- Ti6GaSb (titanium gallium antimonide) (Pm-3, cubic): PBEsol K_0 128 GPa
- FeB (iron boride) (Cmcm, orthorhombic): r2SCAN ΔH_f -0.27 eV/atom [measured: FeB (orthorhombic, Pnma): formation enthalpy = -72.8 kJ/mol (298 K)]
- Ni2Mo3O8 (P63mc): r2SCAN+U energy gain of the most stable altermagnetic configuration over the lowest non-altermagnetic one -1.2 meV per magnetic atom
- Pt4SeS3 (P-4m2, tetragonal), (2 0 3) slab: r2SCAN (remark: may be polar) surface formation energy 1.00 J/m²
- Sr2Sn3O8 (strontium tin oxide) (P63mc, hexagonal): r2SCAN ΔH_f -2.21 eV/atom
- GeSiO4 (C2221): r2SCAN magnetic moment per atom 0.00 Bohr magnetons per atom
- FeSbTe (P21/c), no spin: r2SCAN ΔH_f 0.02 eV/atom
- ScNi4Ag (F-43m): r2SCAN max. atomic moment 0.39 μ_B, net magnetization 0.19 T, spin polarization ratio at the Fermi energy (absolute value) 63 %, energy advantage of parallel spin alignment over the best alternative arrangement 6 meV per magnetic atom
- Ba2Ti3O8 (C2/c): r2SCAN+U density ρ 4.63 g cm⁻³, energy above the lowest-energy combination of other phases 62 meV/atom [measured: Ba2Ti3O8 (phase not stated): density = 5.91 g/cm³]
- K2TeS4 (P1): HSE06 computed bandgap energy 2.02 eV
- V3Si2O8 (P21/c, monoclinic): HSE06 computed direct band gap 1.71 eV, density ρ 3.94 g cm⁻³, energy above the lowest-energy combination of other phases 55 meV/atom
- CuGaSnS4 (copper gallium tin sulfide) (I-4, tetragonal): derived from the RPA on formation and cohesion (on r2SCAN's orbitals) ΔE_f per S atom (RPA) -1.10 eV